First-principles data

[rev-vdW-DF2] (0001) surface of β-Si₃N₄ bearing 6.0 NH₂ and 6.0 NH per square nanometer, band of the symmetric N-H stretch of weakly hydrogen-bonded NH2 bonded to Si (4 modes per cell) at the reacting site before the step N-MoF5* + N2H4 → N-MoF4(NHNH2)* + HF (earlier: MoF6 binds at N-H and loses F as HF; one surface proton had also moved), 1.5 nm² per periodic cell: mean length of the stretching bonds = 1.022 Å
[transition-state theory on r2SCAN-D4//PBE0-D3(BJ)] the gas-phase reaction SiF3(NHEt) → SiHF3 + HN=CHMe (remark: not checked against measurements): log10 of the high-pressure rate constant in s⁻¹ (200 °C) = -19.1, log10 of the high-pressure rate constant in s⁻¹ (300 °C) = -13.5, log10 of the high-pressure rate constant in s⁻¹ (400 °C) = -9.6
[ωB97X-D3(BJ)] gaseous GaMeI⁻, singlet, anion of: iodo(methyl)gallium: zero-point energy = 0.944 eV, lowest harmonic wavenumber = 117 cm-1, highest harmonic wavenumber = 3097 cm-1
[DFT-r2SCAN] InP [F-43m], in shear on (110) along [1-10], other stresses relaxed: stiffness of the softest long-wavelength acoustic wave (at 42% shear strain) = 1.2 GPa
[rev-vdW-DF2] RuO(CH₂CHCHCH₂)(ads) → RuO(ads) + CH₂CHCHCH₂(ads) on Ru(101̄1) (remark: this method missed its lab check): activation barrier from the adsorbed reactant = 0.86 eV
[LC-ωPBE-D3(BJ)/SMD//B3LYP-D4] aqueous cleavage of the Si-O bond of Si(OSi(OH)3)(OH)2-OSi(OH)3 (a cluster model of SiO2) by HF with H3O⁺, with 3 extra water molecules treated explicitly, 1 mol L⁻¹ preassembled etchant, via an associative pathway (remark: this method missed its lab check): Gibbs energy of the product complex relative to the separated reactants (25 °C) = 10.9 kJ/mol
[r2SCAN-D4//ωB97X-D3(BJ)] gas-phase dissociative ionization e⁻ + RhCp(PF3) → RhCp⁺ + PF3 + 2 e⁻ (remark: not checked against measurements; a ground state's spin is unsure): thermochemical threshold energy at 0 K = 8.65 eV
[TASK on r2SCAN geometries] GaAs (F-43m) with Cd on 6.25% of the Ga sites (1.4×10²¹ cm⁻³), periodic array of neutral dopants, at the undoped r2SCAN lattice, no spin-orbit coupling (remark: not checked against measurements): number of free holes per dopant = 1